Crystal	Theory	Remark	log10 of the forward rate constant in s⁻¹ at 200 °C	log10 of the forward rate constant in s⁻¹ at 300 °C	log10 of the forward rate constant in s⁻¹ at 400 °C	Base-10 logarithm of the per-site reverse rate constant in s⁻¹ at 300 °C and unit coverages	log10 of the reactive sticking probability at 300 °C
the reaction SiBr4* → SiBr3* + Br* on Si-terminated C54-TiSi2(111)	harmonic transition-state theory on rev-vdW-DF2	this method missed its lab check on barriers	9.1	9.7	10.2	-0.4	-3.1
decomposition of chemisorbed or physisorbed PH3 to surface-bound PH2 and H on Ni/Si-terminated NiSi(111)	harmonic transition-state theory on r2SCAN+rVV10//rev-vdW-DF2	the same calculation in rev-vdW-DF2 missed its lab check on barriers	10.1	10.5	10.8	1.4	0.0